Within DFT-r2SCAN, HfTa4Mo5 (space group R-3m, rhombohedral) is found to have a bulk modulus of 222 GPa. Within r2SCAN+rVV10, Zr5TaC6 (space group C2/m, monoclinic) is found to have a bulk modulus of 252 GPa.